DFT results

With r2SCAN, we obtain for strontium nickel tin silicide (Sr₂Ni₂SnSi₃) (Cm, monoclinic) a longitudinal wave speed c_L in a polycrystal of 5.217 km s⁻¹, a shear sound speed (polycrystalline) of 2.965 km s⁻¹ and a θ_D from elastic constants of 363.1 K.
Calculations on the (100) surface of CaNiCN (P4/nmm) (10.3 Å film) with r2SCAN yield a work function of 2.92 eV.
With r2SCAN, we obtain for the Sc-Au-Zn compound ScAuZn (P6̄2m, hexagonal) an enthalpy of formation of -0.68 eV per atom.
Calculations on In2Ga6AsSe7 (P1) (middle pair) with PBEsol+D3(BJ) (remark: doubtful: it includes the strain energy of another functional's geometry) yield a pair interaction energy (negative = attractive) of 0.104 eV.
With HSE06, we obtain for Al₄NPAs₂ (Pmm2, orthorhombic) (remark: doubtful) a calculated VBM–CBM gap of 0.32 eV.
With PBEsol, we obtain for P at the S position in yttrium indium sulfide (Y₃InS) (Cmcm, orthorhombic) (1 of 6 replaced) a ΔE_sub of 1.09 eV.
Calculations on a (112̄0)-oriented film of YTlGeBr₆ (with a thickness of about 14 Å, orientation given in the ordered crystal's own axes) with PBEsol yield an a of 6.994 angstrom, a unit-cell edge length b of 12.44 angstrom, a ⟨d_NN⟩ of 2.727 angstrom and an out-of-plane distance between the outermost atoms of 13.54 angstrom.
With r2SCAN, we obtain for a neutral H interstitial defect in hafnium zirconium titanium nitride (HfZrTi₂N₄) (R3̄m, rhombohedral) (periodic cell with 32 atoms) a density of states within about 0.4 eV of the Fermi energy of 0.376 states/eV per atom.
With rMS-RPBEl, we obtain for a neutral vacancy on the Nb sublattice (next to 4 Nb and 4 W) in ordered NbW₀.₅Mo₀.₅ (F4̄3m, cubic) (periodic cell with 32 atoms) a density of states within about 0.4 eV of the Fermi energy of 0.736 states/eV per atom.
With HISS+SOC, we obtain for a two-dimensional (2D) nanosheet of BiSF (Pnma, orthorhombic) (2 ML) an ionisation energy of 6.93 eV.
With r2SCAN, we obtain for a (112̄0)-oriented surface of Co-Ni-Ag compound Co₃Ni₂Ag (P6̄m2, hexagonal) (3.8 Å slab) a density of states within about 0.2 eV of the Fermi energy of 0.812 states/eV per atom, a spin polarisation of the electronic states near the Fermi level of -62.23 % and a largest atomic spin magnetic moment of 2.143 Bohr magnetons.
Calculations on Na3Ag2AuC6 (C2/m) with r2SCAN yield a calculated VBM–CBM gap of 1.23 eV.